Task: estimate the r2SCAN+rVV10 result for the etch step (*O)2Si(CH3)2 + HF(g) + HF(g) → (*O)SiF(CH3)2 + *OH + HF(g) (HF breaking the Si-O back bond, with a second HF as the proton's relay) on SiO2 (amorphous, Si-CH3 coverage 4.1 nm⁻²) (Si site with initial bond lengths Si-O 1.64, 1.65 Å and Si-C 1.84, 1.85 Å, breaking the 1.65 Å bond, 1.45 nm² cell) (remark: may include the release of crowding strain; one patch of a glass that a learned potential made; one site of one small amorphous model).
Answer: E_HOMO − E_vac of the slab (after the step, any gaseous product desorbed) -7.33 eV, E_LUMO − E_vac of the slab (after the step, any gaseous product desorbed) -1.29 eV and shift in the out-of-plane dipole per cell relative to the pre-step surface (positive toward vacuum, after reaction and loss of any volatile product) -0.14 e Å

Task: estimate the r2SCAN+rVV10 result for the reaction CH3(g) + H* → CH4(g) (abstraction by a radical) at a surface Si atom on H-covered Si(110) (1.25 nm² cell) (remark: its k-points omit Γ, so the gap may be too wide).
Answer: highest occupied level of the slab relative to the vacuum level before the reaction -5.30 eV, E_LUMO of the slab vs. vacuum (before the step) -3.23 eV and energy of the slab's highest occupied state with respect to vacuum after reaction and desorption of any gaseous byproduct -5.06 eV